Calculated properties

With PBEsol + dilute-defect thermodynamics, we obtain for the silicon self-interstitial in Ru1 Si1 in Pm-3m (in an open site, not as a dumbbell, lowest such form found) (remark: not checked against measurements) an apparent defect formation energy at 300 °C, stoichiometric composition of 6.39 eV, an apparent activation energy of defect formation at 300 °C for a 0.2 at.% Ru excess of 7.24 eV and an apparent activation energy of defect formation at 300 °C for a 0.2 at.% Si excess of 5.55 eV.
With r2SCAN + dilute-defect thermodynamics, we obtain for the aluminum self-interstitial in Al3 Ti1 in I4/mmm (Al-Al dumbbell on Al's site, oriented about ⟨001⟩, D022 structure) (remark: not checked against measurements; uses lower magnetic states in which it wasn't relaxed) an apparent defect formation energy at 300 °C, stoichiometric composition of 2.26 eV, an apparent activation energy of defect formation at 300 °C for a 0.2 at.% Al excess of 1.92 eV and an apparent activation energy of defect formation at 300 °C for a 0.2 at.% Ti excess of 2.59 eV.
With PBEsol + dilute-defect thermodynamics, we obtain for Al_Au antisite paired with an Au interstitial in Al1 Au1 in P21/m (lowest such form found, cell with β = 92°) (remark: not checked against measurements) an apparent defect formation energy at 300 °C, stoichiometric composition of 2.00 eV, an apparent activation energy of defect formation at 300 °C for a 0.2 at.% Al excess of 1.51 eV and an apparent activation energy of defect formation at 300 °C for a 0.2 at.% Au excess of 2.48 eV.
Calculations on a vacancy on the silicon sublattice in La1 Si2 in I41/amd with RPBE + dilute-defect thermodynamics (remark: the same calculation in r2SCAN missed its lab check on diffusion in compounds) yield an apparent defect formation energy at 300 °C, stoichiometric composition of 0.72 eV, an apparent activation energy of defect formation at 300 °C for a 0.2 at.% La excess of 0.00 eV and an apparent activation energy of defect formation at 300 °C for a 0.2 at.% Si excess of 1.11 eV.
Calculations on an aluminum-on-tantalum antisite defect in Al3 Ta1 in I4/mmm (D022 structure) with PBEsol + dilute-defect thermodynamics (remark: not checked against measurements) yield an apparent defect formation energy at 300 °C, stoichiometric composition of 2.23 eV, an apparent activation energy of defect formation at 300 °C for a 0.2 at.% Al excess of 0.51 eV and an apparent activation energy of defect formation at 300 °C for a 0.2 at.% Ta excess of 3.52 eV.
Calculations on the calcium self-interstitial in Al4 Ca1 in I4/mmm (Ca-Ca dumbbell on Ca's site, oriented about ⟨001⟩) with RPBE + dilute-defect thermodynamics (remark: not checked against measurements) yield an apparent defect formation energy at 300 °C, stoichiometric composition of 3.69 eV, an apparent activation energy of defect formation at 300 °C for a 0.2 at.% Al excess of 4.19 eV and an apparent activation energy of defect formation at 300 °C for a 0.2 at.% Ca excess of 1.50 eV.
Calculations on a vacancy on the aluminum sublattice in Al1 Zr1 in Cmcm with r2SCAN + dilute-defect thermodynamics (remark: this method missed its lab check on diffusion in compounds; uses lower magnetic states in which it wasn't relaxed) yield an apparent defect formation energy at 300 °C, stoichiometric composition of 2.17 eV, an apparent activation energy of defect formation at 300 °C for a 0.2 at.% Al excess of 2.85 eV and an apparent activation energy of defect formation at 300 °C for a 0.2 at.% Zr excess of 1.48 eV.
With r2SCAN + dilute-defect thermodynamics, we obtain for Al on Ni's site in Al3Ni in Pnma (remark: not checked against measurements) an apparent defect formation energy at 300 °C, stoichiometric composition of 1.66 eV, an apparent activation energy of defect formation at 300 °C for a 0.2 at.% Al excess of 0.16 eV and an apparent activation energy of defect formation at 300 °C for a 0.2 at.% Ni excess of 2.77 eV.
Calculations on an yttrium-on-aluminum antisite defect in Al3 Y1 in P63/mmc with RPBE + dilute-defect thermodynamics (remark: not checked against measurements) yield an apparent defect formation energy at 300 °C, stoichiometric composition of 2.59 eV, an apparent activation energy of defect formation at 300 °C for a 0.2 at.% Al excess of 4.03 eV and an apparent activation energy of defect formation at 300 °C for a 0.2 at.% Y excess of 0.00 eV.
With RPBE + dilute-defect thermodynamics, we obtain for a silicon-on-tantalum antisite defect in Si1 Ta2 in I4/mcm (remark: not checked against measurements) an apparent defect formation energy at 300 °C, stoichiometric composition of 2.42 eV, an apparent activation energy of defect formation at 300 °C for a 0.2 at.% Si excess of 0.00 eV and an apparent activation energy of defect formation at 300 °C for a 0.2 at.% Ta excess of 5.75 eV.
With PBEsol + dilute-defect thermodynamics, we obtain for the niobium self-interstitial in Al3 Nb1 in I4/mmm (in an open site, not as a dumbbell, lowest such form found, D022 structure) (remark: not checked against measurements) an apparent defect formation energy at 300 °C, stoichiometric composition of 7.02 eV, an apparent activation energy of defect formation at 300 °C for a 0.2 at.% Al excess of 8.76 eV and an apparent activation energy of defect formation at 300 °C for a 0.2 at.% Nb excess of 5.72 eV.
Calculations on Al vacancy in Os2Al3 in I4/mmm (site of multiplicity 2 and symmetry 4/mmm) with RPBE + dilute-defect thermodynamics (remark: the same calculation in r2SCAN missed its lab check on diffusion in compounds; uses lower magnetic states in which it wasn't relaxed) yield an apparent defect formation energy at 300 °C, stoichiometric composition of 3.47 eV, an apparent activation energy of defect formation at 300 °C for a 0.2 at.% Al excess of 3.99 eV and an apparent activation energy of defect formation at 300 °C for a 0.2 at.% Os excess of 2.96 eV.
Calculations on the platinum self-interstitial in Al3 Pt2 in P-3m1 (in an open site, not as a dumbbell, lowest such form found) with PBEsol + dilute-defect thermodynamics (remark: not checked against measurements) yield an apparent defect formation energy at 300 °C, stoichiometric composition of 1.21 eV, an apparent activation energy of defect formation at 300 °C for a 0.2 at.% Al excess of 2.22 eV and an apparent activation energy of defect formation at 300 °C for a 0.2 at.% Pt excess of 0.00 eV.
Calculations on interstitial Si in Rh2Si in Pnma (Si-Si dumbbell on Si's site, lowest such form found) with r2SCAN + dilute-defect thermodynamics (remark: not checked against measurements) yield an apparent defect formation energy at 300 °C, stoichiometric composition of 4.18 eV, an apparent activation energy of defect formation at 300 °C for a 0.2 at.% Rh excess of 5.13 eV and an apparent activation energy of defect formation at 300 °C for a 0.2 at.% Si excess of 2.36 eV.
Calculations on Al_Cu antisite paired with an Cu interstitial in Al2 Cu1 in I4/mcm (lowest such form found) with RPBE + dilute-defect thermodynamics (remark: not checked against measurements) yield an apparent defect formation energy at 300 °C, stoichiometric composition of 1.29 eV, an apparent activation energy of defect formation at 300 °C for a 0.2 at.% Al excess of 1.10 eV and an apparent activation energy of defect formation at 300 °C for a 0.2 at.% Cu excess of 1.48 eV.
With PBEsol + dilute-defect thermodynamics, we obtain for a platinum-on-aluminum antisite defect in Al2 Pt1 in Fm-3m (remark: not checked against measurements) an apparent defect formation energy at 300 °C, stoichiometric composition of 2.65 eV, an apparent activation energy of defect formation at 300 °C for a 0.2 at.% Al excess of 3.73 eV and an apparent activation energy of defect formation at 300 °C for a 0.2 at.% Pt excess of 2.12 eV.
With r2SCAN + dilute-defect thermodynamics, we obtain for interstitial Si in Zr2Si in I4/mcm (in an open site, not as a dumbbell, lowest such form found) (remark: not checked against measurements; uses lower magnetic states in which it wasn't relaxed) an apparent defect formation energy at 300 °C, stoichiometric composition of 3.95 eV, an apparent activation energy of defect formation at 300 °C for a 0.2 at.% Si excess of 2.28 eV and an apparent activation energy of defect formation at 300 °C for a 0.2 at.% Zr excess of 6.26 eV.
With RPBE + dilute-defect thermodynamics, we obtain for Al_Ru antisite paired with an Ru interstitial in Al1 Ru1 in Pm-3m (lowest such form found) (remark: not checked against measurements; uses lower magnetic states in which it wasn't relaxed) an apparent defect formation energy at 300 °C, stoichiometric composition of 5.05 eV, an apparent activation energy of defect formation at 300 °C for a 0.2 at.% Al excess of 4.52 eV and an apparent activation energy of defect formation at 300 °C for a 0.2 at.% Ru excess of 5.58 eV.
Calculations on the osmium self-interstitial in Al1 Os1 in Pm-3m (in an open site, not as a dumbbell, lowest such form found) with r2SCAN + dilute-defect thermodynamics (remark: not checked against measurements; uses lower magnetic states in which it wasn't relaxed) yield an apparent defect formation energy at 300 °C, stoichiometric composition of 6.28 eV, an apparent activation energy of defect formation at 300 °C for a 0.2 at.% Al excess of 6.78 eV and an apparent activation energy of defect formation at 300 °C for a 0.2 at.% Os excess of 5.78 eV.
With RPBE + dilute-defect thermodynamics, we obtain for a vacancy on the aluminum sublattice in Al3 Pd2 in P-3m1 (site of multiplicity 2 and symmetry 3m.) (remark: the same calculation in r2SCAN missed its lab check on diffusion in compounds) an apparent defect formation energy at 300 °C, stoichiometric composition of 2.06 eV, an apparent activation energy of defect formation at 300 °C for a 0.2 at.% Al excess of 2.26 eV and an apparent activation energy of defect formation at 300 °C for a 0.2 at.% Pd excess of 1.73 eV.
Calculations on an aluminum-on-copper antisite defect in Al1 Cu3 in Pmmn (site of multiplicity 4 and symmetry m.., with the a axis shorter than b) with r2SCAN + dilute-defect thermodynamics (remark: not checked against measurements) yield an apparent defect formation energy at 300 °C, stoichiometric composition of 0.36 eV, an apparent activation energy of defect formation at 300 °C for a 0.2 at.% Al excess of 0.01 eV and an apparent activation energy of defect formation at 300 °C for a 0.2 at.% Cu excess of 0.71 eV.
Calculations on a vacancy on the hafnium sublattice in Al3 Hf1 in I4/mmm (D022 structure) with r2SCAN + dilute-defect thermodynamics (remark: this method missed its lab check on diffusion in compounds) yield an apparent defect formation energy at 300 °C, stoichiometric composition of 2.19 eV, an apparent activation energy of defect formation at 300 °C for a 0.2 at.% Al excess of 0.45 eV and an apparent activation energy of defect formation at 300 °C for a 0.2 at.% Hf excess of 2.91 eV.
Calculations on a scandium-on-aluminum antisite defect in Al1 Sc1 in Pm-3m with r2SCAN + dilute-defect thermodynamics (remark: not checked against measurements) yield an apparent defect formation energy at 300 °C, stoichiometric composition of 0.82 eV, an apparent activation energy of defect formation at 300 °C for a 0.2 at.% Al excess of 1.95 eV and an apparent activation energy of defect formation at 300 °C for a 0.2 at.% Sc excess of 0.00 eV.
With RPBE + dilute-defect thermodynamics, we obtain for a vacancy on the lutetium sublattice in Al3 Lu1 in Pm-3m (remark: the same calculation in r2SCAN missed its lab check on diffusion in compounds) an apparent defect formation energy at 300 °C, stoichiometric composition of 1.10 eV, an apparent activation energy of defect formation at 300 °C for a 0.2 at.% Al excess of 0.07 eV and an apparent activation energy of defect formation at 300 °C for a 0.2 at.% Lu excess of 2.55 eV.